First-principles data

DFT (r2SCAN) run on SrIr2Zn9 (I41/amd) finished: magnetic moment = 0.0 μ_B/atom
hybrid DFT (HSE06) run on Ne63F (Fm-3m) finished: calculated band-gap energy = 0.0 eV
DFT-PBEsol run on La3Pd4Zn4 (Immm) finished: mass density = 8.42 g/cc, energy relative to competing phases = -1 meV atom⁻¹, electronic density of states at the Fermi level N(EF) = 0.52 per eV per atom
DFT (r2SCAN) run on Li2CuGa2 (R-3m) finished: mass density = 5.33 g/cc, energy relative to competing phases = 36 meV atom⁻¹, atomisation energy per atom = 2.82 eV/atom, electronic density of states at the Fermi level N(EF) = 0.18 per eV per atom
r2SCAN+U run on orthorhombic perovskite terbium orthoferrite (remark: 4f moments left out) finished: magnetic moment = 0.0 μ_B/atom
hybrid DFT (HSE06) run on Ba2Mg2P3 (C2/m) finished: calculated band-gap energy = 0.9 eV
LDA against the same mixture relaxed again run on Cu2Ta4O11 (C2/c), compare: mixture finished: energy above the competing phase assemblage in the local-density approximation = 24 meV atom⁻¹
DFT (r2SCAN) run on MoCr4 (I4/m) finished: volume = 13 Å3/atom
DFT (r2SCAN) run on ThCo2Ge2 (I4/mmm) finished: volume = 17 Å3/atom
r2SCAN+rVV10 run on ordered Cd0.2Zn0.8Se (I-4m2), (1110) facet finished: EA (semi-local DFT) = 4.33 eV, ionization potential (semilocal DFT) = 5.91 eV
r2SCAN+rVV10 run on Mg4NiRh (P6222) finished: volume = 17 Å3/atom
hybrid DFT (HSE06) run on TiSiO4 (F-43m) finished: calculated band-gap energy = 5.9 eV
r2SCANh run on Mg15SnSe8S8 (Fmm2) finished: ΔEf = -1.5 eV/atom
DFT (r2SCAN) run on La2Y3Ru2 (C2/c), elements: metals finished: lowest antisite pair formation energy = 0.20 eV
r2SCAN+rVV10 run on FeIn3 (P42/mnm) finished: volume = 21 Å3/atom
DFT (r2SCAN) run on CeRuB2 (Pnma), (111) facet finished: work function Φ = 3.3 eV
DFT (r2SCAN) run on L12 Pt3Zn, (211) facet finished: work function Φ = 5.1 eV
DFT (r2SCAN) run on Ti2CoSi2 (C2/m) finished: site magnetic moment (max.) = 0.69 μB, μ_0M_s = 0.00 T, abs(P(EF)) = 0.00 %, energy of the lowest non-ferromagnetic order relative to the ferromagnetic state = -13 meV per magnetic atom
DD-RSH-CAM run on S2O5F2 (P-421c) finished: calculated band-gap energy = 12.0 eV
RPBE run on Rh3Te4 (C2/m) (remark: on (20−1)) finished: areal double-layer capacitance Cdl from DFT-RPBE = 12.8 μF/cm², PZC (RPBE) = -0.21 V
G₀W₀@r2SCAN run on Ag3PTe4 (Pmn21) finished: calculated Eg^G₀W₀ = 0.52 eV
r2SCAN, against HSE06's band edges run on AgZn3InS5 (P1), interstitial F finished: donor level below the CBM = 1.84 eV, acceptor ionisation energy (EA − EV) = 0.57 eV, ionization energy of the deepest defect level, measured from the nearer band edge = 0.57 eV
r2SCAN+rVV10 run on Ag3SiS4 (I-42m), neutral Ag vacancy, μ_Ag at the Ag-rich limit finished: formation energy E_f = 1.2 eV
rev-vdW-DF2 run on MoS7F48 (Im-3m) finished: volume = 15 Å3/atom